Calculated properties

Crystal	Space group	Case	Functional	Smallest ħω of the three localized C modes in a rigid host lattice [meV]	C LVM energy (middle of 3 modes, fixed host) [meV]	Highest C vibrational frequency ħω in the rigid-lattice approximation [meV]
Ru2Al3	I4/mmm	C bound to the Ru vacancy, C next to 4 Ru and 1 Al, one Al atom moved from its own site to a site of Ru	r²SCAN	64	66	66
Nb2N	P-31m	C(i), another low site, C takes a site of N and pushes that atom out, C next to 6 Nb and 1 N, host N displaced off the lattice sites, 0.14 Å from the nearest ideal N site	r²SCAN	76	76	81